FeSO4 (Pnma) was studied in PBE0, where its spin moment at the Fe site equals 3.44 Bohr magnetons. Experimentally, FeSO4 (orthorhombic, Cmcm) has an ordered moment of 4.1 μB (for Fe, 4.2 K).